1. α-cristobalite SiO2(101) with 4.9 single silanols per nm², band of the rock of CH3 bonded to N (mixed with the antisymmetric N-C stretch of CH3 bonded to N; the 3rd highest in wavenumber of 3 such; 2 modes per cell) at the reacting site after the step Zr-O-H* + Hf(NMe2)4 → Zr-O-Hf(NMe2)3* + HNMe2 (earlier: ZrCl4 binds at O-H and loses Cl as HCl, then H2O replaces the grafted group's Cl with OH, releasing HCl (three times)), 1.6 nm² cell: rev-vdW-DF2 (remark: such values missed their lab check in r2SCAN+rVV10; the product may have lower forms) intensity-weighted harmonic frequency ΣI_iω_i/ΣI_i 1037 cm⁻¹